Formula & System & Method & Remark & Isotropic ²⁹Si hyperfine coupling a [MHz] & Axial ²⁹Si hyperfine coupling b (A∥ = a + 2b) [MHz] \\
\hline
Si-I & substitutional Ge neighboring the C interstitial, charge +1, spin 1/2, about Cs symmetry, nucleus: Si with 4 Si at 2.34 to 2.36 Å, 3.31 Å from the atom with the most spin, mean of 2 alike & HSE06 & sensitive to the k-mesh; rough, as it's sensitive to the k-mesh; the isotropic part lacks core polarization & -26.7 & -5.14 \\